compound	case	theory	result
intermediate in the aqueous oxidation of the Si-Si bond of SiH2(OH)-Si(SiH3)(GeH3)2 (a cluster model of SiGe) by HO2⁻	3 further explicit waters, etchant at 1 mol/L, multistep oxidation; at this point: adduct	ωB97M-V/SMD//B3LYP-D4	Si-Si Wiberg bond order (bond to the leaving group) 0.87; intrinsic atomic orbital charge on the central Si 0.93 e; intrinsic atomic orbital charge on the leaving Si -0.15 e
intermediate in the aqueous oxidation of the Si-Si bond of SiH(OH)-Si on an edge of a ten-atom cage cut from silicon and capped with H, as on a (100) face (a cluster model of silicon) by HO2⁻	3 further explicit waters, etchant at 1 mol/L, multistep oxidation; at this point: adduct	ωB97M-V/SMD//B3LYP-D4	Si-Si Wiberg bond order (bond to the leaving group) 0.88; intrinsic atomic orbital charge on the central Si 0.79 e; intrinsic atomic orbital charge on the leaving Si -0.03 e
first transition state in the aqueous oxidation of the Si-Si bond of Si(SiH3)(NH2)(OH)-SiH3 (a cluster model of silicon with nitrogen) by peracetic acid	3 further explicit waters, etchant at 1 mol/L, multistep oxidation; at this point: Si-O forms	ωB97M-V/SMD//B3LYP-D4	Si-Si Wiberg bond order (bond to the leaving group) 0.93; intrinsic atomic orbital charge on the central Si 1.01 e; intrinsic atomic orbital charge on the leaving Si 0.34 e; Si-O Wiberg bond order (forming bond) 0.17
second transition state in the aqueous oxidation of the Si-Si bond of SiH(OSiH3)2-SiH3 (a cluster model of silicon's native oxide) by H2O2	3 further explicit waters, etchant at 1 mol/L, multistep oxidation; at this point: Si-O forms, Si-Si breaks, O-O breaks and H transfer	ωB97M-V/SMD//B3LYP-D4	Si-Si Wiberg bond order (bond to the leaving group) 0.68; intrinsic atomic orbital charge on the central Si 1.32 e; intrinsic atomic orbital charge on the leaving Si 0.33 e
the second transition state in the aqueous cleavage of the Si-Si bond of SiH2(OH)-SiH(SiH3)2 (a cluster model of silicon) by F⁻	3 further explicit waters, etchant at 1 mol/L, associative path; at this point: Si-Si breaks	ωB97M-V/SMD//B3LYP-D4	Si-Si Wiberg bond order (bond to the leaving group) 0.25; intrinsic atomic orbital charge on the central Si 1.36 e; intrinsic atomic orbital charge on the leaving Si -0.40 e
first transition state in the aqueous oxidation of the Si-Si bond of Si(OH)F-Si on an edge of a ten-atom cage cut from silicon and capped with H, as on a (100) face (a cluster model of silicon) by peracetic acid	3 further explicit waters, etchant at 1 mol/L, multistep oxidation; at this point: Si-O forms and H transfer	ωB97M-V/SMD//B3LYP-D4	Si-Si Wiberg bond order (bond to the leaving group) 0.90; intrinsic atomic orbital charge on the central Si 1.15 e; intrinsic atomic orbital charge on the leaving Si -0.03 e; Si-O Wiberg bond order (forming bond) 0.24
first intermediate in the aqueous cleavage of the Si-Si bond of SiHF-Si on an edge of a ten-atom cage cut from silicon and capped with H, as on a (100) face (a cluster model of silicon) by water	3 further explicit waters, in pure water, associative path; at this point: adduct	ωB97M-V/SMD//B3LYP-D4	Si-Si Wiberg bond order (bond to the leaving group) 0.91; intrinsic atomic orbital charge on the central Si 0.86 e; intrinsic atomic orbital charge on the leaving Si -0.01 e; Si-O Wiberg bond order (new bond) 0.63
transition state in the aqueous cleavage of the Si-Si bond of SiH(SiH3)2-SiH3 (a cluster model of silicon) by water (helped by HF)	3 further explicit waters, etchant at 1 mol/L, direct path with no adduct; at this point: Si-O forms, Si-Si breaks and 5 H transfers	ωB97M-V/SMD//B3LYP-D4	Si-Si Wiberg bond order (bond to the leaving group) 0.17; intrinsic atomic orbital charge on the central Si 0.60 e; intrinsic atomic orbital charge on the leaving Si -0.20 e; Si-O Wiberg bond order (forming bond) 0.62
the first transition state in the aqueous cleavage of the Si-Si bond of Si(OSiH3)3-SiH3 (a cluster model of silicon under its native oxide) by HF2⁻	3 further explicit waters, etchant at 1 mol/L, associative path; at this point: Si-F forms	ωB97M-V/SMD//B3LYP-D4	Si-Si Wiberg bond order (bond to the leaving group) 0.90; intrinsic atomic orbital charge on the central Si 1.50 e; intrinsic atomic orbital charge on the leaving Si 0.33 e; Si-F Wiberg bond order (forming bond) 0.20
intermediate in the aqueous oxidation of the Si-Si bond of Si(SiH3)F2-SiH3 (a cluster model of silicon) by H2O2 with H3O⁺	3 further explicit waters, etchant at 1 mol/L, its parts already together, multistep oxidation; at this point: adduct	ωB97M-V/SMD//B3LYP-D4	Si-Si Wiberg bond order (bond to the leaving group) 0.92; intrinsic atomic orbital charge on the central Si 1.15 e; intrinsic atomic orbital charge on the leaving Si 0.33 e; Si-O Wiberg bond order (new bond) 0.44
the second transition state in the aqueous cleavage of the Si-Si bond of Si(SiH3)F2-SiH3 (a cluster model of silicon) by HF	4 further explicit waters, etchant at 1 mol/L, associative path; at this point: Si-Si breaks and 2 H transfers	ωB97M-V/SMD//B3LYP-D4	Si-Si Wiberg bond order (bond to the leaving group) 0.04; intrinsic atomic orbital charge on the central Si 1.65 e; intrinsic atomic orbital charge on the leaving Si -0.21 e
second transition state in the aqueous cleavage of the Si-Si bond of Si(OH)3-SiH3 (a cluster model of silicon) by OH⁻	6 further explicit waters, etchant at 1 mol/L, associative path; at this point: Si-Si breaks	ωB97M-V/SMD//B3LYP-D4	Si-Si Wiberg bond order (bond to the leaving group) 0.44; intrinsic atomic orbital charge on the central Si 1.75 e; intrinsic atomic orbital charge on the leaving Si -0.13 e
first intermediate in the aqueous cleavage of the Si-Si bond of SiH2(OH)-SiH2PH2 (a cluster model of phosphorus-doped silicon) by F⁻	3 further explicit waters, etchant at 1 mol/L, associative path; at this point: adduct	ωB97M-V/SMD//B3LYP-D4	Si-Si Wiberg bond order (bond to the leaving group) 0.91; intrinsic atomic orbital charge on the central Si 0.91 e; intrinsic atomic orbital charge on the leaving Si 0.29 e; Si-F Wiberg bond order (new bond) 0.34
first transition state in the aqueous cleavage of the Si-Si bond of SiH2(OH)-Si(SiH3)2GeH3 (a cluster model of SiGe) by water	3 further explicit waters, in pure water, direct path with no adduct; at this point: Si-O forms, Si-Si breaks and H transfer	ωB97M-V/SMD//B3LYP-D4	Si-Si Wiberg bond order (bond to the leaving group) 0.54; intrinsic atomic orbital charge on the central Si 1.15 e; intrinsic atomic orbital charge on the leaving Si -0.34 e; Si-O Wiberg bond order (forming bond) 0.53
the first transition state in the aqueous cleavage of the Si-Si bond of SiH(OH)-SiH2 in the ring SiH(OH)(SiH2)3 (a cluster model of amorphous silicon) by OH⁻	3 further explicit waters, etchant at 1 mol/L, associative path; at this point: Si-O forms	ωB97M-V/SMD//B3LYP-D4	Si-Si Wiberg bond order (bond to the leaving group) 0.93; intrinsic atomic orbital charge on the central Si 0.75 e; intrinsic atomic orbital charge on the leaving Si 0.17 e; Si-O Wiberg bond order (forming bond) 0.18
first transition state in the aqueous cleavage of the Si-Si bond of Si(SiH3)F2-SiH3 (a cluster model of silicon) by water	3 further explicit waters, in pure water, associative path; at this point: Si-O forms and 2 H transfers	ωB97M-V/SMD//B3LYP-D4	Si-Si Wiberg bond order (bond to the leaving group) 0.91; intrinsic atomic orbital charge on the central Si 1.20 e; intrinsic atomic orbital charge on the leaving Si 0.29 e; Si-O Wiberg bond order (forming bond) 0.49
second transition state in the aqueous cleavage of the Si-Si bond of Si(OH)3-SiH3 (a cluster model of silicon) by two HF	3 further explicit waters, etchant at 1 mol/L, its parts already together, associative path; at this point: Si-Si breaks and H transfer	ωB97M-V/SMD//B3LYP-D4	Si-Si Wiberg bond order (bond to the leaving group) 0.09; intrinsic atomic orbital charge on the central Si 1.99 e; intrinsic atomic orbital charge on the leaving Si -0.31 e
second transition state in the aqueous cleavage of the Si-Si bond of SiH2(OH)-SiH2CH3 (a cluster model of carbon-doped silicon) by HF2⁻	3 further explicit waters, etchant at 1 mol/L, associative path; at this point: Si-Si breaks and 2 H transfers	ωB97M-V/SMD//B3LYP-D4	Si-Si Wiberg bond order (bond to the leaving group) 0.25; intrinsic atomic orbital charge on the central Si 1.35 e; intrinsic atomic orbital charge on the leaving Si 0.05 e
the intermediate in the aqueous oxidation of the Si-Si bond of SiHF2-SiH3 (a cluster model of silicon) by peracetic acid	3 further explicit waters, etchant at 1 mol/L, multistep oxidation; at this point: adduct	ωB97M-V/SMD//B3LYP-D4	Si-Si Wiberg bond order (bond to the leaving group) 0.92; intrinsic atomic orbital charge on the central Si 1.30 e; intrinsic atomic orbital charge on the leaving Si 0.30 e; Si-O Wiberg bond order (new bond) 0.44
third transition state in the aqueous cleavage of the Si-Si bond of SiF3-SiH3 (a cluster model of silicon) by OH⁻	3 further explicit waters, etchant at 1 mol/L, associative path; at this point: Si-Si breaks	ωB97M-V/SMD//B3LYP-D4	Si-Si Wiberg bond order (bond to the leaving group) 0.17; intrinsic atomic orbital charge on the central Si 2.04 e; intrinsic atomic orbital charge on the leaving Si -0.27 e
first transition state in the aqueous oxidation of the Si-Si bond of Si(SiH3)(OH)2-SiH3 (a cluster model of silicon) by H2O2 with F⁻	3 further explicit waters, etchant at 1 mol/L, its parts already together, multistep oxidation; at this point: Si-O forms and H transfer	ωB97M-V/SMD//B3LYP-D4	Si-Si Wiberg bond order (bond to the leaving group) 0.89; intrinsic atomic orbital charge on the central Si 1.10 e; intrinsic atomic orbital charge on the leaving Si 0.28 e; Si-O Wiberg bond order (forming bond) 0.31
the second transition state in the aqueous cleavage of the Si-Si bond of Si(OH)3-SiH3 (a cluster model of silicon) by HF	3 further explicit waters, etchant at 1 mol/L, associative path; at this point: Si-Si breaks and 3 H transfers	ωB97M-V/SMD//B3LYP-D4	Si-Si Wiberg bond order (bond to the leaving group) 0.12; intrinsic atomic orbital charge on the central Si 1.97 e; intrinsic atomic orbital charge on the leaving Si -0.31 e
second intermediate in the aqueous cleavage of the Si-Si bond of SiH3-SiH3 (a cluster model of silicon) by F⁻	3 further explicit waters, etchant at 1 mol/L, associative path; at this point: with the bond broken and a new group on the center	ωB97M-V/SMD//B3LYP-D4	Si-Si Wiberg bond order (bond to the leaving group) 0.05; intrinsic atomic orbital charge on the central Si 1.05 e; intrinsic atomic orbital charge on the leaving Si -0.26 e; Si-F Wiberg bond order (new bond) 0.57
second transition state in the aqueous oxidation of the Si-Si bond of SiH(SiH3)F-SiH3 (a cluster model of silicon) by HO2⁻	3 further explicit waters, etchant at 1 mol/L, multistep oxidation; at this point: Si-O forms and Si-O breaks	ωB97M-V/SMD//B3LYP-D4	Si-Si Wiberg bond order (bond to the leaving group) 0.95; intrinsic atomic orbital charge on the central Si 0.71 e; intrinsic atomic orbital charge on the leaving Si 0.40 e
first transition state in the aqueous cleavage of the Si-Si bond of SiH-Si under the dimer of a nine-atom cage cut from Si(100) and capped with H (a cluster model of silicon) by OH⁻	3 further explicit waters, etchant at 1 mol/L, associative path; at this point: Si-O forms	ωB97M-V/SMD//B3LYP-D4	Si-Si Wiberg bond order (bond to the leaving group) 0.98; intrinsic atomic orbital charge on the central Si 0.21 e; intrinsic atomic orbital charge on the leaving Si 0.23 e; Si-O Wiberg bond order (forming bond) 0.15
the second transition state in the aqueous cleavage of the Si-Si bond of SiF3-Si(SiH3)3 (a cluster model of silicon) by OH⁻	3 further explicit waters, etchant at 1 mol/L, associative path; at this point: Si-Si breaks	ωB97M-V/SMD//B3LYP-D4	Si-Si Wiberg bond order (bond to the leaving group) 0.21; intrinsic atomic orbital charge on the central Si 2.02 e; intrinsic atomic orbital charge on the leaving Si -0.52 e
the second transition state in the aqueous oxidation of the Si-Si bond of Si(AsH2)(SiH3)(OH)-SiH3 (a cluster model of silicon with arsenic) by HO2⁻	3 further explicit waters, etchant at 1 mol/L, multistep oxidation; at this point: Si-O forms, Si-Si breaks, O-O breaks and H transfer	ωB97M-V/SMD//B3LYP-D4	Si-Si Wiberg bond order (bond to the leaving group) 0.70; intrinsic atomic orbital charge on the central Si 0.87 e; intrinsic atomic orbital charge on the leaving Si 0.28 e
first transition state in the aqueous cleavage of the Si-Si bond of SiH2(SiH3)-SiH3 (a cluster model of silicon) by OH⁻ with N(CH3)4⁺	3 further explicit waters, etchant at 1 mol/L, its parts already together, associative path; at this point: Si-O forms	ωB97M-V/SMD//B3LYP-D4	Si-Si Wiberg bond order (bond to the leaving group) 0.99; intrinsic atomic orbital charge on the central Si 0.29 e; intrinsic atomic orbital charge on the leaving Si 0.37 e; Si-O Wiberg bond order (forming bond) 0.19
second transition state in the aqueous cleavage of the Si-Si bond of SiH2(OH)-SiH2SiH3 (a cluster model of silicon) by HF2⁻	3 further explicit waters, etchant at 1 mol/L, associative path; at this point: Si-Si breaks	ωB97M-V/SMD//B3LYP-D4	Si-Si Wiberg bond order (bond to the leaving group) 0.34; intrinsic atomic orbital charge on the central Si 1.31 e; intrinsic atomic orbital charge on the leaving Si -0.28 e
the intermediate in the aqueous cleavage of the Si-Si bond of Si(SiH3)F2-SiH3 (a cluster model of silicon) by H3PO4	3 further explicit waters, etchant at 1 mol/L, associative path; at this point: adduct	ωB97M-V/SMD//B3LYP-D4	Si-Si Wiberg bond order (bond to the leaving group) 0.93; intrinsic atomic orbital charge on the central Si 1.11 e; intrinsic atomic orbital charge on the leaving Si 0.33 e; Si-O Wiberg bond order (new bond) 0.61
the intermediate in the aqueous cleavage of the Si-Si bond of SiH(OH)2-SiH3 (a cluster model of silicon) by F⁻	3 further explicit waters, etchant at 1 mol/L, associative path; at this point: adduct	ωB97M-V/SMD//B3LYP-D4	Si-Si Wiberg bond order (bond to the leaving group) 0.89; intrinsic atomic orbital charge on the central Si 1.29 e; intrinsic atomic orbital charge on the leaving Si 0.26 e; Si-F Wiberg bond order (new bond) 0.42
the second intermediate in the aqueous cleavage of the Si-Si bond of SiH2(OH)-Si(GeH3)3 (a cluster model of SiGe) by F⁻	3 further explicit waters, etchant at 1 mol/L, associative path; at this point: with the bond broken and a new group on the center	ωB97M-V/SMD//B3LYP-D4	Si-Si Wiberg bond order (bond to the leaving group) 0.04; intrinsic atomic orbital charge on the central Si 1.43 e; intrinsic atomic orbital charge on the leaving Si -0.38 e; Si-F Wiberg bond order (new bond) 0.60